aqueous acid–base equilibrium [Si(C6H6O7)(OH)2(H2O)] ⇌ H⁺ + [Si(C6H6O7)(OH)3]⁻, ligand, in any protonation state: citrate
functional: r²SCAN-D4/SMD//B3LYP-D4 with no outer waters and a literature proton hydration energy
remark: the same calculation in ωB97M-V/SMD missed its lab check; the method's mean absolute error on like measurements is 4.0 log units
acid dissociation exponent at 25 °C: -0.5